crystal	symmetry	system	theory	result
CuGa2SiN4	P-6m2	Al substituting for Si, 1 in 4	PBEsol	lattice constant a 3.201 Å; lattice constant c 9.400 Å; mean distance from the doped site to its 5 nearest neighbours 1.985 Å; change in volume per atom 1.321 %
TiNiGeV	Pmn21	-	PBEsol	density of states within about 0.2 eV of the Fermi level 1.048 states/eV per atom
Pd3Ni	C2/c	-	MACE-MPA-0 (machine-learned potential)	bulk modulus 160 GPa
Ni6GeSi	P4/mmm	neutral Si vacancy, 32-atom cell, from the pure elements	PET-OMat-S (machine-learned potential)	defect formation energy 3.50 eV
Zr2NbCN2	Cm	-	LDA	density of states within about 0.4 eV of the Fermi level 0.478 states/eV per atom
In5PAs4(100) surface	I-4m2	film 6.4 angstroms in thickness	r2SCAN	surface energy 0.64 J/m²
SbPbAsO6	P312	-	r2SCAN	energy of formation -1.52 eV per atom
LiMnPO4 (LMP)	I-4	(100) face, film 12.1 angstroms in thickness	PBEsol	largest spin moment on one atom 3.840 μB
YScInN3(11-20) surface	P3m1	film 10.1 angstroms in thickness	PBEsol	ionization potential 3.74 eV
CuO (copper(II) oxide)	P42/mmc	-	PBE	density of states within about 0.2 eV of the Fermi level 0.540 states/eV per atom; mean Fermi velocity 3.051 10⁵ m/s
HfZrN2	Pmmn	(001) surface, 16.5 Å film	r2SCAN	density of states within about 0.2 eV of the Fermi level 0.327 states/eV per atom
Ta3NbO10	P1	-	r2SCAN	calculated band gap 3.43 eV